Computed values

According to r²SCAN, a Si dangling bond (backed by three Si, a centre of the Pb family) near the interface of SiO₂ layer on Si(001) (model no. 2) (1.1 Å into the Si from interface 1, total charge 0, reaction: Si-H → bare Si + H in a nearby bond) (remark: one path at one site in one model; only H's modes are counted; the same calculation in HSE06 missed its lab check) has a zero-point correction to the forward barrier (with hydrogen) of -0.065 eV, a zero-point correction to the forward barrier (with deuterium) of -0.046 eV, a zero-point correction to the reverse barrier (with hydrogen) of -0.053 eV, a zero-point correction to the reverse barrier (with deuterium) of -0.037 eV, a zero-point correction to the reaction energy (with hydrogen) of -0.012 eV and a zero-point correction to the reaction energy (with deuterium) of -0.008 eV.